{"compound": "an isolated pair of neutral Hf and Tl atoms", "system": "lowest electronic state found, head-on collision, by centre-of-mass energy", "method": "scalar-relativistic PBE0", "remark": "not checked against measurements; lacks spin-orbit coupling, which matters here", "distance of closest approach (at 1 eV) [Å]": 2.227, "distance of closest approach (at 3 eV) [Å]": 2.082, "distance of closest approach (at 10 eV) [Å]": 1.842, "distance of closest approach (at 30 eV) [Å]": 1.576, "distance of closest approach (at 100 eV) [Å]": 1.272}
{"compound": "pair of neutral La and Pb atoms in vacuum", "system": "lowest electronic state found, head-on collision, by centre-of-mass energy", "method": "scalar-relativistic MP2", "remark": "not checked against measurements", "distance of closest approach (at 300 eV) [Å]": 1.058, "distance of closest approach (at 3000 eV) [Å]": 0.583}